Calculated properties

[PBEsol] AuAsS in Pnma: calculated energy gap = 0.00 eV
[WC] Ba2SrCaSe4 in P2/m: V/N = 31.4 Å^3/atom
[LDA] CsBrF6 in R-3m, +2.25% biaxial strain in the (11-20) plane: lowest zone-center optical phonon frequency (negative if imaginary) = 33.64 cm⁻¹
[PBEsol] K2PtS2 in Cmc21: calculated minimum vertical band gap = 1.709 eV
[r2SCAN] caesium hexachloroniobate(V) in R-3m: E_form = -1.77 eV/atom
[r2SCAN] VPd2Au in P4/mmm, +1.5% uniaxial strain parallel to [100]: lowest zone-center optical phonon frequency (negative if imaginary) = 71.17 cm⁻¹
[SevenNet-l3i5+D3(BJ) (machine-learned potential)] NaPbTlBr6 in P312: V/N = 32.8 Å^3/atom
[r2SCAN] La8SeO3 in Cm: near-Fermi-level density of states (DOS, window half-width ≈ 0.4 eV) = 1.032 states/eV per atom, formation energy referenced to the P63mc phases of La2O and La2Se = 50.56 meV per atom
[MS-PBEl] KAgO2 in C2/m: directional harmonic mean hole mass ⟨1/m_h*⟩⁻¹ = 1.897 m0
[HISS] IrRh7 in Fm-3m (remark: without LO-TO splitting): top zone-centre optical mode = 252 cm⁻¹
[HSE06] V2Ru3Zn in P4/mmm: lowest zone-center optical phonon frequency (negative if imaginary) = 119.4 cm⁻¹
[MACE-MPA-0 (machine-learned potential)] ordered K1.5Na0.5Mo0.5W0.5O4 in P3m1, +1% uniaxial strain parallel to [11-20] (remark: doubtful: the cells may differ in a second way, such as a distortion that only some of them made, so their differences needn't come from the stated change): energy relative to the unstrained structure = -1.615 meV per atom, stress along the uniaxial loading direction (positive for tension) = -0.615 GPa